Relaxed structures from a DFT study of an O vacancy holding one H in amorphous In-Sc oxide (In:Sc = 5:1)

They can include metastable forms and reference structures, such as a clean host or a free molecule. Learned potentials proposed many of the starting structures, and made any amorphous part.

A periodic cell (HIn50O89Sc10, charge -1), relaxed in r2SCAN:
150
Lattice="12.5214 0 0 0 12.5214 0 0 0 12.5214" pbc="T T T"
In 8.292 3.136 0.019
O 0.468 3.588 0.219
In 8.853 9.593 0.167
O 3.611 10.98 0.233
O 7.984 5.165 0.45
In 2.524 3.597 0.837
O 2.16 5.774 0.826
O 8.126 1.127 0.89
O 5.559 6.515 0.882
O 6.296 3.199 0.996
In 11.745 2.072 1.071
In 9.71 6.155 1.138
O 8.281 7.788 1.101
Sc 5.393 11.632 1.159
H 10.619 0.182 1.255
O 4.792 1.054 1.281
O 5.744 9.52 1.337
O 10.038 3.258 1.351
In 12.345 9.72 1.525
O 11.801 6.153 1.633
O 1.401 0.162 1.727
In 3.476 9.48 1.84
Sc 6.083 4.951 2.08
O 9.021 10.434 2.051
O 1.561 8.682 2.295
In 9.058 12.47 2.44
In 6.461 1.717 2.585
O 4.062 4.828 2.602
O 2.392 2.725 2.728
In 6.557 8.082 2.668
O 6.784 12.152 2.692
In 3.126 0.653 2.808
In 2.699 6.476 2.758
O 4.075 11.222 2.944
O 11.765 1.656 3.113
O 9.545 5.555 3.12
O 4.119 7.932 3.154
In 12.474 12.108 3.212
In 9.914 3.297 3.442
O 11.443 8.425 3.427
O 6.757 6.189 3.466
O 6.438 3.466 3.733
In 11.531 6.227 3.729
O 8.662 1.507 3.844
In 9.714 9.562 3.822
O 4.665 1.335 4.123
In 0.764 2.663 4.236
In 4.053 3.435 4.154
O 8.28 8.143 4.237
O 10.452 11.636 4.246
O 11.731 4.154 4.286
O 1.143 6.575 4.26
In 0.83 8.771 4.338
In 5.752 11.236 4.303
O 1.653 0.674 4.425
Sc 8.352 6.081 4.71
O 5.945 9.165 4.671
O 0.606 10.824 4.8
O 9.012 4.058 5.182
O 2.232 3.812 5.258
Sc 4.3 8.168 5.27
O 7.649 11.197 5.259
O 3.864 6.201 5.401
O 2.538 8.993 5.486
Sc 7.231 3.226 5.683
O 10.509 6.311 5.67
In 8.719 0.383 5.774
O 9.794 9.406 6.044
O 4.442 11.552 5.953
In 2.172 11.925 5.987
O 5.073 3.195 6.054
In 1.905 5.798 6.112
In 7.616 9.252 6.139
In 11.41 10.737 6.093
O 6.974 5.259 6.206
In 4.865 1.079 6.312
O 12.471 2.472 6.28
In 10.933 4.263 6.397
O 6.95 1.324 6.505
O 12.36 8.797 6.507
O 9.717 2.096 6.836
In 4.927 5.11 6.788
O 2.845 1.258 7.129
In 10.537 7.753 7.173
O 0.275 12.037 7.19
O 10.043 11.953 7.218
In 1.678 3.089 7.3
O 0.37 4.985 7.341
O 4.724 8.523 7.306
In 11.457 1.084 7.43
O 8.29 7.481 7.389
In 1.702 9.003 7.439
O 3.123 4.554 7.752
O 2.588 10.853 7.789
O 2.222 7.098 7.874
In 4.825 10.563 8.014
O 7.023 10.025 8.133
O 9.764 4.696 8.187
In 7.658 5.446 8.221
O 7.355 3.316 8.344
O 5.123 0.14 8.486
O 5.47 5.67 8.707
In 9.339 2.638 8.938
Sc 6.523 1.654 9.03
O 11.4 6.996 8.965
In 4.25 7.429 9.058
In 0.826 11.383 9.109
In 3.317 1.098 9.216
O 11.421 2.157 9.168
In 0.888 6.143 9.217
In 9.473 11.345 9.167
In 7.927 8.468 9.264
O 9.876 9.285 9.254
O 8.346 0.602 9.428
O 1.927 2.8 9.435
O 0.775 9.33 9.415
O 4.752 2.486 9.789
In 3.731 4.289 9.753
O 3.954 9.486 9.905
O 11.451 11.695 9.859
O 8.212 6.434 10.04
In 10.263 5.394 10.142
O 2.909 6.152 10.277
O 2.177 12.341 10.253
O 12.399 4.83 10.503
In 11.435 8.412 10.564
In 0.231 2.725 10.672
O 9.496 3.518 10.853
O 5.353 7.339 10.901
O 6.822 1.994 11.109
In 2.047 9.176 11.172
O 0.704 7.473 11.29
O 7.428 8.941 11.256
O 9.32 11.372 11.48
In 7.752 0.183 11.554
In 5.266 9.457 11.639
O 10.644 6.609 11.78
O 6.148 11.46 11.822
Sc 11.41 11.646 11.808
O 12.304 1 11.894
O 4.136 4.27 11.938
In 7.144 6.8 11.937
O 0.779 10.677 12.045
O 2.942 1.885 12.108
Sc 5.008 2.378 12.104
Sc 3.931 6.387 12.197
O 10.965 9.494 12.333
In 2.103 12.454 12.33
Sc 0.204 5.818 12.459
O 3.394 8.344 12.51

A periodic cell (HIn50O89Sc10, charge -1), relaxed in HSE06:
150
Lattice="12.5214 0 0 0 12.5214 0 0 0 12.5214" pbc="T T T"
In 8.261 3.154 0.023
O 0.433 3.589 0.193
In 8.865 9.607 0.163
O 3.686 10.945 0.221
O 8.003 5.181 0.441
In 2.472 3.576 0.807
O 2.153 5.752 0.842
O 5.551 6.459 0.846
O 8.101 1.154 0.927
O 6.248 3.235 0.95
In 11.68 2.106 1.056
In 9.709 6.168 1.141
O 8.299 7.796 1.094
Sc 5.436 11.595 1.195
H 10.582 0.176 1.286
O 4.813 1.017 1.252
O 9.991 3.254 1.384
O 5.752 9.479 1.365
In 12.394 9.759 1.486
O 11.788 6.117 1.621
O 1.502 0.011 1.737
In 3.497 9.466 1.841
Sc 6.084 4.958 2.092
O 8.985 10.43 2.059
O 1.565 8.718 2.283
In 6.438 1.719 2.516
In 9.057 12.465 2.478
O 2.373 2.719 2.697
O 4.088 4.843 2.659
In 6.623 8.107 2.696
O 6.792 12.172 2.737
In 3.15 0.638 2.807
In 2.704 6.465 2.755
O 4.121 11.208 2.944
O 11.832 1.621 3.057
O 9.553 5.577 3.127
O 4.093 7.925 3.166
In 12.494 12.092 3.183
O 11.464 8.388 3.436
In 9.879 3.309 3.458
O 6.78 6.211 3.46
O 6.57 3.447 3.645
In 11.549 6.202 3.716
In 9.766 9.544 3.792
O 8.757 1.476 3.913
O 4.662 1.386 4.088
In 3.966 3.429 4.138
In 0.743 2.641 4.235
O 1.148 6.57 4.244
O 8.298 8.169 4.232
O 10.492 11.575 4.215
O 11.707 4.122 4.279
In 0.829 8.788 4.315
In 5.762 11.227 4.33
O 1.684 0.691 4.423
Sc 8.374 6.1 4.71
O 5.955 9.163 4.709
O 0.619 10.844 4.794
O 2.186 3.819 5.246
O 9.018 4.074 5.197
Sc 4.283 8.173 5.263
O 7.617 11.243 5.34
O 3.847 6.22 5.436
O 2.518 8.981 5.462
Sc 7.206 3.256 5.58
O 10.532 6.304 5.664
In 8.691 0.421 5.838
O 4.432 11.601 5.94
O 5.064 3.237 5.961
O 9.809 9.413 6.031
In 2.159 11.951 5.989
In 1.889 5.803 6.105
In 7.649 9.275 6.143
In 11.415 10.754 6.079
O 6.981 5.251 6.206
In 4.865 1.115 6.29
O 12.466 2.463 6.288
In 10.924 4.264 6.402
O 6.929 1.404 6.504
O 12.364 8.833 6.516
In 4.926 5.115 6.778
O 9.717 2.098 6.882
O 2.861 1.287 7.119
In 10.553 7.76 7.142
O 0.271 12.05 7.202
O 10.049 11.959 7.225
In 1.664 3.099 7.294
O 0.363 4.974 7.329
O 4.59 8.55 7.315
In 11.455 1.091 7.445
O 8.323 7.489 7.387
In 1.726 8.996 7.417
O 3.137 4.521 7.741
O 2.581 10.86 7.767
O 2.161 7.078 7.859
In 4.809 10.57 8.005
O 6.949 9.945 8.112
O 9.765 4.692 8.199
In 7.657 5.44 8.219
O 5.116 0.144 8.485
O 7.35 3.332 8.479
O 5.475 5.711 8.668
In 9.329 2.648 8.962
O 11.374 7.018 8.956
Sc 6.513 1.66 9.07
In 4.256 7.437 9.066
In 0.849 11.365 9.101
In 3.311 1.1 9.194
O 11.394 2.128 9.194
In 0.849 6.155 9.204
In 9.531 11.387 9.205
In 7.942 8.47 9.261
O 9.857 9.331 9.297
O 8.341 0.591 9.449
O 1.901 2.794 9.428
O 0.803 9.324 9.406
In 3.68 4.278 9.745
O 4.726 2.487 9.799
O 3.953 9.487 9.925
O 11.495 11.69 9.878
O 8.202 6.437 10.031
In 10.241 5.398 10.147
O 2.915 6.164 10.25
O 2.163 12.37 10.245
O 12.387 4.83 10.484
In 11.427 8.413 10.559
In 0.208 2.716 10.665
O 9.491 3.52 10.878
O 5.352 7.349 10.906
O 6.79 1.951 11.132
In 2.052 9.134 11.157
O 0.689 7.46 11.269
O 7.448 8.926 11.259
O 9.354 11.411 11.513
In 7.766 0.185 11.589
In 5.269 9.453 11.648
O 10.647 6.604 11.775
Sc 11.437 11.65 11.819
O 12.258 1.016 11.922
O 4.057 4.253 11.914
In 7.143 6.808 11.938
O 6.234 11.402 11.888
O 0.818 10.658 12.04
O 2.932 1.855 12.134
Sc 4.978 2.378 12.094
Sc 3.926 6.375 12.181
O 10.977 9.498 12.32
In 2.175 12.402 12.329
Sc 0.186 5.815 12.445
O 3.381 8.321 12.516
